Calculated properties

1. Ba2La3Si3O12F [No. 176]: r2SCAN phonon cutoff frequency 984 cm⁻¹, highest Γ-point LO phonon wavenumber 984 cm⁻¹, average phonon frequency 376 cm⁻¹, Debye temperature from the mean lattice vibrational frequency 721 K, largest phonon band gap 272 cm⁻¹, vibrational energy at 0 K 69.9 meV atom⁻¹
2. MgZnSn2As4 [No. 82]: r2SCAN+rVV10 phonon cutoff frequency 319 cm⁻¹, highest Γ-point LO phonon wavenumber 319 cm⁻¹, average phonon frequency 167 cm⁻¹, Debye temperature from the mean lattice vibrational frequency 320 K, largest phonon band gap 52 cm⁻¹, vibrational energy at 0 K 31.0 meV atom⁻¹
3. TaCrP [No. 62]: r2SCAN phonon cutoff frequency 437 cm⁻¹, average phonon frequency 255 cm⁻¹, Debye temperature from the mean lattice vibrational frequency 489 K, largest phonon band gap 39 cm⁻¹, vibrational energy at 0 K 47.4 meV atom⁻¹, specific heat capacity at constant volume cV (T = 298 K) 0.246 J g⁻¹ K⁻¹
4. Sr2La2O5 [No. 64]: r2SCAN phonon cutoff frequency 553 cm⁻¹, highest Γ-point LO phonon wavenumber 553 cm⁻¹, average phonon frequency 233 cm⁻¹, Debye temperature from the mean lattice vibrational frequency 447 K, largest phonon band gap 0 cm⁻¹, vibrational energy at 0 K 43.4 meV atom⁻¹
5. Cs2NaYSb2 [No. 72]: r2SCAN+rVV10 phonon cutoff frequency 206 cm⁻¹, average phonon frequency 93 cm⁻¹, Debye temperature from the mean lattice vibrational frequency 178 K, largest phonon band gap 18 cm⁻¹, vibrational energy at 0 K 17.3 meV atom⁻¹, specific heat capacity at constant volume cV (T = 298 K) 0.236 J g⁻¹ K⁻¹
6. NaLi2AcBi2 [No. 164]: r2SCAN+rVV10 phonon cutoff frequency 332 cm⁻¹, highest Γ-point LO phonon wavenumber 325 cm⁻¹, average phonon frequency 155 cm⁻¹, Debye temperature from the mean lattice vibrational frequency 297 K, largest phonon band gap 60 cm⁻¹, vibrational energy at 0 K 28.8 meV atom⁻¹
7. spinel cobalt(II,III) oxide: r2SCAN+U phonon cutoff frequency 723 cm⁻¹, average phonon frequency 440 cm⁻¹, Debye temperature from the mean lattice vibrational frequency 843 K, largest phonon band gap 0 cm⁻¹, vibrational energy at 0 K 81.7 meV atom⁻¹, specific heat capacity at constant volume cV (T = 298 K) 0.497 J g⁻¹ K⁻¹; vs experiment: Debye temperature = 525 K (298 K, diffraction, neutron temperature factor)
8. KNdS2 [No. 166]: r2SCAN+rVV10 phonon cutoff frequency 296 cm⁻¹, highest Γ-point LO phonon wavenumber 296 cm⁻¹, average phonon frequency 165 cm⁻¹, Debye temperature from the mean lattice vibrational frequency 317 K, largest phonon band gap 0 cm⁻¹, vibrational energy at 0 K 30.8 meV atom⁻¹
9. strontium nitride fluoride [No. 227]: r2SCAN phonon cutoff frequency 480 cm⁻¹, highest Γ-point LO phonon wavenumber 479 cm⁻¹, average phonon frequency 195 cm⁻¹, Debye temperature from the mean lattice vibrational frequency 375 K, largest phonon band gap 45 cm⁻¹, vibrational energy at 0 K 36.3 meV atom⁻¹
10. VOF3 [P21/c]: r2SCAN+rVV10 phonon cutoff frequency 1148 cm⁻¹, highest Γ-point LO phonon wavenumber 1148 cm⁻¹, average phonon frequency 366 cm⁻¹, Debye temperature from the mean lattice vibrational frequency 703 K, largest phonon band gap 313 cm⁻¹, vibrational energy at 0 K 68.1 meV atom⁻¹
11. Ca2Sb [I4/mmm]: r2SCAN+rVV10 (remark: may be too low, without LO-TO splitting) phonon cutoff frequency 250 cm⁻¹
12. rhodium phosphate [No. 74]: r2SCAN phonon cutoff frequency 1270 cm⁻¹, highest Γ-point LO phonon wavenumber 1259 cm⁻¹, average phonon frequency 509 cm⁻¹, Debye temperature from the mean lattice vibrational frequency 977 K, largest phonon band gap 78 cm⁻¹, vibrational energy at 0 K 94.7 meV atom⁻¹
13. CaMg2VF8 [No. 65]: r2SCAN+U phonon cutoff frequency 612 cm⁻¹, highest Γ-point LO phonon wavenumber 612 cm⁻¹, average phonon frequency 292 cm⁻¹, Debye temperature from the mean lattice vibrational frequency 561 K, largest phonon band gap 0 cm⁻¹, vibrational energy at 0 K 54.3 meV atom⁻¹
14. Ba2MgBi2 [No. 36]: r2SCAN+rVV10 phonon cutoff frequency 236 cm⁻¹, highest Γ-point LO phonon wavenumber 229 cm⁻¹, average phonon frequency 97 cm⁻¹, Debye temperature from the mean lattice vibrational frequency 185 K, largest phonon band gap 25 cm⁻¹, vibrational energy at 0 K 18.0 meV atom⁻¹
15. CoMnWO6 [P-31c]: r2SCAN+U phonon cutoff frequency 807 cm⁻¹, average phonon frequency 397 cm⁻¹, Debye temperature from the mean lattice vibrational frequency 761 K, largest phonon band gap 79 cm⁻¹, vibrational energy at 0 K 73.8 meV atom⁻¹, specific heat capacity at constant volume cV (T = 298 K) 0.414 J g⁻¹ K⁻¹
16. ZrNbP [Pnma]: r2SCAN phonon cutoff frequency 386 cm⁻¹, average phonon frequency 231 cm⁻¹, Debye temperature from the mean lattice vibrational frequency 444 K, largest phonon band gap 35 cm⁻¹, vibrational energy at 0 K 43.0 meV atom⁻¹, specific heat capacity at constant volume cV (T = 298 K) 0.311 J g⁻¹ K⁻¹
17. cobalt pyroarsenate [No. 8]: r2SCAN+U phonon cutoff frequency 1010 cm⁻¹, highest Γ-point LO phonon wavenumber 1010 cm⁻¹, average phonon frequency 386 cm⁻¹, Debye temperature from the mean lattice vibrational frequency 741 K, largest phonon band gap 211 cm⁻¹, vibrational energy at 0 K 71.8 meV atom⁻¹
18. CaCrO(PO4) [No. 15]: r2SCAN+U phonon cutoff frequency 1102 cm⁻¹, highest Γ-point LO phonon wavenumber 1100 cm⁻¹, average phonon frequency 461 cm⁻¹, Debye temperature from the mean lattice vibrational frequency 884 K, largest phonon band gap 142 cm⁻¹, vibrational energy at 0 K 85.7 meV atom⁻¹
19. HfZr3O8 [I-42m]: r2SCAN phonon cutoff frequency 740 cm⁻¹, highest Γ-point LO phonon wavenumber 740 cm⁻¹, average phonon frequency 365 cm⁻¹, Debye temperature from the mean lattice vibrational frequency 700 K, largest phonon band gap 0 cm⁻¹, vibrational energy at 0 K 67.8 meV atom⁻¹
20. pyrite-type osmium ditelluride: r2SCAN (remark: may be too low, without LO-TO splitting) phonon cutoff frequency 216 cm⁻¹
21. Mg2MnTaO6 [No. 1]: r2SCAN+U phonon cutoff frequency 806 cm⁻¹, highest Γ-point LO phonon wavenumber 795 cm⁻¹, average phonon frequency 381 cm⁻¹, Debye temperature from the mean lattice vibrational frequency 730 K, largest phonon band gap 54 cm⁻¹, vibrational energy at 0 K 70.8 meV atom⁻¹
22. NZP-type sodium zirconium arsenate: r2SCAN phonon cutoff frequency 1032 cm⁻¹, highest Γ-point LO phonon wavenumber 1032 cm⁻¹, average phonon frequency 390 cm⁻¹, Debye temperature from the mean lattice vibrational frequency 748 K, largest phonon band gap 297 cm⁻¹, vibrational energy at 0 K 72.6 meV atom⁻¹
23. 6H-Ba3FeIr2O9: r2SCAN+U (remark: may be too low, without LO-TO splitting) phonon cutoff frequency 719 cm⁻¹
24. Mg2SiSe4 [I-42m]: r2SCAN+rVV10 phonon cutoff frequency 461 cm⁻¹, highest Γ-point LO phonon wavenumber 461 cm⁻¹, average phonon frequency 203 cm⁻¹, Debye temperature from the mean lattice vibrational frequency 390 K, largest phonon band gap 55 cm⁻¹, vibrational energy at 0 K 37.8 meV atom⁻¹